MnAs3O9 (space group No. 20) by r2SCAN+U => formation energy -1.37 eV/atom
Ca3Ag2Si4 (space group C2/m) by DFT-r2SCAN => formation energy -0.44 eV/atom
KCuTe (space group No. 187) by r2SCAN+rVV10 => formation energy -0.68 eV/atom
Mn2InPaO6 (space group No. 146) by r2SCAN+U => formation energy -2.63 eV/atom
HfNbMn4 (space group No. 216) by DFT-r2SCAN => formation energy -0.08 eV/atom
SrB2Br8 (space group No. 15) by r2SCAN+rVV10 => formation energy -1.04 eV/atom
Ba2Cu2Zn3 (space group No. 12) by DFT-r2SCAN => formation energy -0.13 eV/atom
Yb3Ni (space group No. 62) by DFT-r2SCAN => formation energy -0.18 eV/atom
RbSrCo2Br8 (space group P-1) by r2SCAN+U+rVV10 => formation energy -1.19 eV/atom
ZnPuCl6 (space group No. 162) by r2SCAN+rVV10 => formation energy -1.80 eV/atom
Na6(PO4)2·H2O (space group C2/c) by DFT-r2SCAN => formation energy -2.17 eV/atom
NbMoGaC (space group No. 164) by DFT-r2SCAN => formation energy -0.37 eV/atom